Computed values

compound, space group, method, shortest distance between tantalum and a neighbouring atom [angstrom]
TaNO, C2/m, r²SCAN, 1.913
Mg2TaN3, C2/c, r²SCAN, 1.919